Computed values

CuAg2Co9 (Pm); DFT-PBE; average DOS within approximately ±0.4 eV of the Fermi level 0.966 states/eV per atom; spin polarisation in the vicinity of the Fermi level -63.20 %; highest spin magnetic moment among all atomic sites 1.637 Bohr magnetons
AlGaInN3(001) surface (P2_1), 9.8 Å slab; DFT-PBE; valence band maximum below the vacuum level 6.1 eV
LiBi (P4/mmm); DFT-r2SCAN; bulk modulus B_0 38 GPa
hafnium germanate(100) surface (Cmmm), 13.0 Å slab; DFT-PBEsol; calculated direct gap E_g,dir 1.125 eV
Cd2MoWO8 (P2), neutral O vacancy (site 4 of 4), 24-atom cell; DFT-r2SCAN; max. displacement of host atoms 0.879 Å
trilithium arsenide(111) surface (Pm-3m), 6.8 Å slab; RPBE (remark: doubtful: it includes the strain energy of another functional's geometry); surface formation energy 0.4 J/m2
Rb2O6IBr (R3m); DFT-PBEsol; calculated widest band gap in the vicinity of the Fermi level 3.153 eV; calculated HOMO-LUMO gap 3.153 eV
InSb (Pmmn), (010) surface, 8.8 Å film; DFT-PBEsol; average DOS within approximately ±0.2 eV of the Fermi level 0.385 states/eV per atom
MoP (P3m1), S substituting for P, under -0.8% of biaxial strain in the (0001) plane, 1 in 18; DFT-PBEsol; average DOS within approximately ±0.4 eV of the Fermi level 0.374 states/eV per atom
α-PbO2-type germanium oxide (Pbcn); PBE0; calculated widest band gap in the vicinity of the Fermi level 4.624 eV; calculated HOMO-LUMO gap 4.624 eV [experiment: GeO2 (rutile, P42/mnm): band gap 4.6 eV]
CuPt-ordered Ga2PAs(11-20) surface, 11.8 Å slab; DFT-PBE; valence band maximum below the vacuum level 5.1 eV
Ti4CuLiS8 (F-43m); PET-OMat-S (machine-learned potential); Hill-averaged shear modulus G_H 28.78 GPa; Hill-averaged Young's modulus 76.58 GPa; highest zone-center phonon frequency of the computed cell 447.3 1/cm; alloy formation enthalpy from the Fd-3m parent compounds LiTi2S4 and CuTi2S4 1.872 meV/atom